Ag2SiTe3 [Cmc21] by DFT (PBEsol) → atomic volume 29.4 Å³ per atom
(001) TiNbGe surface [I4/mmm], thickness t = 14.2 Å by vdW-DF2 → work function φ 3.91 eV
LiBa4Ta3O12 [Im-3m], neutral Li-on-Ta antisite defect, 40-atom host supercell by HSE06 hybrid DFT (remark: doubtful) → calculated largest E_g near the Fermi energy 1.696 eV
Ag4C4N4Te3S [Pm] by PET-MAD-S 1.6 (machine-learned potential) → atomic volume 24.2 Å³ per atom
(001) Co5Ni2 surface [C2/m], thickness t = 5.4 Å by vdW-DF2 (remark: doubtful: it includes the strain energy of another functional's geometry) → surface energy 1.95 J m⁻²
NiAl4 [I4/mmm], neutral Ni vacancy, 45-atom supercell, Al-rich conditions by HSE06 hybrid DFT (remark: doubtful: it includes the strain energy of another functional's geometry) → formation energy E_f 0.07 eV
(100) Pb2HgF6 surface [Immm], thickness t = 8.2 Å by HSE06 hybrid DFT → surface energy 0.19 J m⁻²
TiVO4 [Pmc21] by HSE06 hybrid DFT → calculated largest E_g near the Fermi energy 2.296 eV, calculated electronic gap between occupied and empty levels 2.296 eV, largest local magnetic moment (spin contribution) 0.791 Bohr magnetons